Simulation summary

We ran PET-OMAD-S (machine-learned potential) on rhombohedral CsLiS (R-3m) (remark: without LO-TO splitting) and found that its highest Γ-point phonon frequency is 446 cm⁻¹.
We ran PET-MAD-S 1.6 (machine-learned potential) on ScInN2 (I41/amd) (remark: without LO-TO splitting) and found that its highest Γ-point phonon frequency is 507 cm⁻¹.
We ran DFT (r2SCAN) on monoclinic Cu2CdSiS2Te2 (C2) (+2% uniaxial deformation along [001]) (remark: without LO-TO splitting) and found that its highest Γ-point phonon frequency is 461 cm⁻¹.
When orthorhombic Be2CdZnSe4 (Amm2) is calculated with DFT (PBEsol) (remark: without LO-TO splitting), the highest Γ-point phonon frequency is 508 cm⁻¹.